First-principles data

| compound | system | theory | remark | result |
|---|---|---|---|---|
| a-InGaZnO4 at a low density of 4.75 g/cm³ | O atom (bonded to 2 In and 1 Ga; 3.57 Å from the defect) at an O vacancy (charge 0; the missing O was bonded to 3 In; nearest metals In at 1.8 Å, In at 1.9 Å, In at 2.3 Å, Ga at 3.2 Å and Zn at 3.6 Å) | LAK on r²SCAN geometries | such values missed their lab check; a learned potential made the glass | quadrupole coupling C_Q of ¹⁷O 4.75 MHz |
| amorphous SiO2 slab with an areal density of 4.1 OH per nm² | etch step (*O)SiF3 + HCl(g) → *OH + SiClF3(g) (HCl breaking the last Si-O back bond; once the site has reacted with 2 HF), site with one Si atom initially bonded to three F (1.57, 1.57, 1.57 Å) and one O (1.59 Å), 1.45 nm² surface cell | transition-state theory on r²SCAN+rVV10 | this method missed its lab check on barriers; one patch of a glass that a learned potential made; one site of one small amorphous model; the surface is metastable, as it has a lower form | log10 of the rate of crossing the barrier in s⁻¹ (from the gas at 1 Torr, per free site, 25 °C) -12.9; log10 of the rate of crossing the barrier in s⁻¹ (from the gas at 1 Torr, per free site, 250 °C) -6.6; log10 of the rate of crossing the barrier in s⁻¹ (from the gas at 1 Torr, per free site, 600 °C) -3.1; log10 of the rate constant of crossing the barrier in s⁻¹ (from the adsorbed state, 25 °C) -12.6; log10 of the rate constant of crossing the barrier in s⁻¹ (from the adsorbed state, 250 °C) -2.0; log10 of the rate constant of crossing the barrier in s⁻¹ (from the adsorbed state, 600 °C) 3.7 |